Calculated properties

IrPtSi₂ (Pmc2₁) / DFT (LDA) (remark: doubtful: it includes the strain energy of another functional's geometry) / formation energy from the elements -0.76 eV/atom
2H-CuGaO2 (P63/mmc) / MACE-MPA-0 (machine-learned potential) / formation energy from the elements -1.47 eV/atom
ordered Ba₀.₂₅Sr₀.₇₅F₂ (C2/m) / DFT-PBE (remark: doubtful: it includes the strain energy of another functional's geometry) / formation energy from the elements -3.90 eV/atom
In₄Ga₄Sb₇As (Pm) / DFT-PBE / formation energy from the elements -0.12 eV/atom
ordered Ge₀.₅Si₀.₅O₂ (Cmmm) / DFT (LDA) (remark: doubtful: it includes the strain energy of another functional's geometry) / formation energy from the elements -2.50 eV/atom
WMo₃Te₄SSe₃ (Pm) / PET-OMAD-S (machine-learned potential) (remark: doubtful: it includes the strain energy of another functional's geometry) / formation energy from the elements -0.46 eV/atom
1T-HfS₂ (P3̄m1) / revPBE (remark: doubtful: it includes the strain energy of another functional's geometry) / formation energy from the elements -1.51 eV/atom
HfZrS₂TeSe (C2) / DFT-PBE (remark: doubtful: it includes the strain energy of another functional's geometry) / formation energy from the elements -1.00 eV/atom
Mg₄Sn₂SiGeN₈ (P1) / DFT-PBE (remark: doubtful: it includes the strain energy of another functional's geometry) / formation energy from the elements -0.49 eV/atom
GeBiSbSe₄ (R3m) / PET-MAD-S 1.6 (machine-learned potential) (remark: doubtful: it includes the strain energy of another functional's geometry) / formation energy from the elements -0.26 eV/atom
ordered Ge₀.₈Sn₀.₂ (Imm2) / DFT-PBE / formation energy from the elements 0.03 eV/atom
LuNbSe6 (Pm), sheet, 1 layer / vdW-DF-C09 (remark: doubtful: it includes the strain energy of another functional's geometry) / formation energy from the elements -0.83 eV/atom